r²SCAN run on LaPdSiH (P4/nmm) finished: net magnetization = 0.00 μB per atom
r2SCAN+DMFT at 600 K with no U on the anions run on GaTi₃N₂ (P6₃/mmc, no. 194) finished: DMFT optical spectral weight below 0.5 eV relative to band theory = 102 %, DMFT luminous transmittance of a 10 nm thick metallic film = 27 %, DMFT solar absorptance of a flat surface = 39.1 %, α_DMFT(λ = 5000 nm) = 24.0 per μm, DMFT reflectance at 5000 nm = 82 %, paramagnetic gap from the DMFT optics calculation = 0.0 eV